First-principles data

Pt3NiAl6 (space group P3m1), Au substituting for Pt (site 2 of 3), 1 in 9; r2SCAN+SOC (remark: doubtful: it includes the strain energy of another functional's geometry); ΔE_sub 1.38 eV
α-W(111) slab, 3.6 Å film; r2SCAN+rVV10; E_vac − E_F 4.35 eV; vs experiment: work function = 4.39 eV (single crystal, (111) face, Smith data set)
Hf2SnO6, sheet; DFT (PBE); E_vac − E_VBM 8.17 eV
Si7C (space group P-43m, cubic), neutral interstitial Cu atom (Cu_i), 32-atom cell; DFT (r2SCAN); DOS near E_F (about ±0.4 eV) 0.126 states/eV per atom
InGa5P6(010) slab (space group Cm, monoclinic), 5.8 Å film; DFT (r2SCAN); E_vac − E_VBM 5.65 eV
PtNiGeSi(010) slab (space group P2_1/m, monoclinic), 3.5 Å film; PET-OMat-S (machine-learned potential); surface energy per unit area 0.95 J/m2
TaNb2N3, (10-10)-cut slab, about 7 Å thick ({11-20} on the underlying hexagonal axes), with As for the outermost N; DFT (PBE); DOS near E_F (about ±0.2 eV) 0.534 states/eV per atom
AgLiCl2 (space group R-3m), (10-10) surface, 4.3 Å film; DFT (PBEsol); nearest-neighbor distance averaged over all atoms 2.431 angstrom; geometric slab thickness excluding atomic radii 3.743 angstrom; separation of the closest pair of atoms 2.276 angstrom
Co3Pt2Ni3 (space group P4mm, tetragonal); LAK (remark: doubtful: it includes the strain energy of another functional's geometry); formation energy -0.14 eV per atom
NaLiSiH6 (space group F-43m), (110) surface, 5.0 Å film; HSE06@PBE; computed direct gap E_g,dir 3.345 eV
ZrGeO4 (space group I41/a); DFT (r2SCAN); computed widest band gap in the vicinity of the Fermi level 4.564 eV; computed E_LUMO − E_HOMO 4.564 eV
PbMgSeTe (space group R3m, rhombohedral), neutral Se vacancy (V_Se), 28-atom cell, from the pure elements; PET-OMAD-S (machine-learned potential); defect formation enthalpy ΔH_f 2.64 eV
MoAsF (space group R3m, rhombohedral), 2D sheet, 1 layer; PBE+D3(BJ) (remark: doubtful); electron affinity 4.58 eV
pyrite-type NiAs2(001) slab (space group Pa-3, cubic), 5.8 Å film; DFT (PBE) (remark: doubtful); DOS near E_F (about ±0.2 eV) 0.218 states/eV per atom
YCoO3(11-20) slab (space group R-3c, rhombohedral), 10.7 Å film; PET-OMAD-S (machine-learned potential); surface energy per unit area 1.26 J/m2
TiAl2(010) slab (space group Cmmm, orthorhombic), 12.2 Å film; MEAM (force field); surface energy per unit area 1.93 J/m2
Sn3Bi2 (space group P-3m1), (0001) surface, 21.0 Å film; DFT (PBEsol) (remark: doubtful: it includes the strain energy of another functional's geometry); surface energy per unit area 0.13 J/m2
CrAsS4, 2D sheet; DFT (PBEsol) (remark: not the ground state); formation energy -0.27 eV per atom
TaRhTe4 (space group Pmn2_1, orthorhombic), 2D sheet, 2 layers; r2SCAN+D3(BJ); E_vac − E_F 4.56 eV
PbSi3C4 (space group Pmm2, orthorhombic); DFT (PBEsol); lattice constant a 3.212 angstrom; lattice parameter b 6.484 angstrom; c 4.578 angstrom
MoSiC2 (space group P3m1); DFT (PBEsol); DOS near E_F (about ±0.4 eV) 0.411 states/eV per atom
ordered SnS0.5Se0.5(100) slab (space group Pmn2_1, orthorhombic), 8.2 Å film; DFT (PBEsol); electron affinity 4.15 eV
cubic La2O3, Ba substituting for La (Ba_La) (site 2 of 2), 1 in 16; HSE06+D3(BJ); computed widest band gap in the vicinity of the Fermi level 4.678 eV; computed E_LUMO − E_HOMO 0.000 eV; total magnetization of the cell 1 μB; largest local magnetic moment (spin contribution) 0.093 μB; vs experiment: La2O3 (C-form, Ia-3): optical gap = 5.6 eV (film, onset of strong absorption, UV absorption edge)
GaAlNAs(11-20) slab (space group R3m, rhombohedral), 7.0 Å film; DFT (LDA) (remark: doubtful: it includes the strain energy of another functional's geometry); surface energy per unit area 0.34 J/m2
SnO (space group Pnma), sheet, 2 layers; DFT (LDA); electron affinity 3.36 eV; vs experiment: SnO (P4/nmm): electron affinity = 3.8 eV (printed film about 4 nm thick, UPS)
ordered Hf0.5Zr0.5C (space group P4/mmm, tetragonal), O substituting for C (O_C) (next to 2 Hf and 4 Zr), 25% O; DFT (r2SCAN); lattice constant a 3.274 angstrom; c 4.671 angstrom; average distance from the dopant site to its 6 nearest neighbors 2.353 angstrom; relative change in mean atomic volume -1.909 %
TiW2 (space group Fmmm, orthorhombic); DFT (PBE); formation energy -0.01 eV per atom
SnPtSe2S2, 2D sheet; DFT (PBEsol); lattice constant a 3.665 angstrom; lattice parameter b 6.321 angstrom; nearest-neighbor distance averaged over all atoms 2.463 angstrom; thickness d from the bottommost to the topmost atom 3.105 angstrom; mean interatomic distance between sulfur and its 3 nearest neighbouring atoms 2.452 angstrom; mean interatomic distance between selenium and its 3 nearest neighbouring atoms 2.623 angstrom
Al3As2PO12 (space group C2, monoclinic); MACE-MPA-0 (machine-learned potential); aggregate shear-wave velocity V_S 3.117 km s⁻¹; Debye temperature from elastic constants 416.3 K
ScGaF6 (space group R-3, rhombohedral); DFT (PBE) (remark: doubtful); hole conductivity effective mass (directional harmonic mean) 5.003 mₑ; maximum zone-centre phonon frequency ω_max of the modelled cell 649.9 cm-1
ordered Mg0.5Zn0.5O(11-20) slab (space group P3m1, trigonal), 8.2 Å film; r2SCAN+rVV10 (remark: doubtful: it includes the strain energy of another functional's geometry); surface energy per unit area 1.51 J/m2
ZrS3 (space group P2_1/m, monoclinic), vanadium substituting for Zr, under +2% of biaxial strain in the (001) plane, 25% V; hybrid DFT (HSE06); computed widest band gap in the vicinity of the Fermi level 1.750 eV; computed E_LUMO − E_HOMO 1.750 eV; total magnetization of the cell 1 μB; largest local magnetic moment (spin contribution) 1.528 μB; vs experiment: undoped ZrS3 (ZrSe3 type, P21/m): optical gap = 2.2 eV (optical absorption)